Simulation summary

Formula	Symmetry	Case	Method	Remark	Result
RuPt2	I4/mmm	(001) surface, 5.8 Å film	r2SCAN+SOC	-	electron work function 5.47 eV
tetragonal Al₅Co₄Nb (110)	P4/mmm	4.0 Å thick	PBEsol	-	surface formation energy 2.36 J m-2
monoclinic ZnRu₂La₆ (010)	C2/m	10.5 Å thick	BEEF-vdW	doubtful: it includes the strain energy of another functional's geometry	surface formation energy 0.80 J m-2
tetragonal FeRu₃Sc₄ (100)	I4/mmm	11.2 Å thick	r2SCAN	-	calculated energy gap 0.00 eV
tetragonal MnTaTi₂	P4/mmm	-	MACE-MPA-0 (machine-learned potential)	-	lowest optical phonon frequency at Γ (imaginary shown as negative) 112.1 1/cm
orthorhombic MoW₂Ta (010)	Imm2	11.2 Å thick	r2SCAN+SOC	-	near-Fermi-level density of states (DOS, window half-width ≈ 0.2 eV) 0.581 states/eV per atom
triclinic PdCo₂FeB₄	P-1	-	PET-OMat-S (machine-learned potential)	-	E_form -0.20 eV/atom
tetragonal CuIrSc₂	P4/mmm	neutral Cu vacancy, 32-atom supercell, elemental reference states	HSE06	doubtful: it includes the strain energy of another functional's geometry	defect formation energy 0.74 eV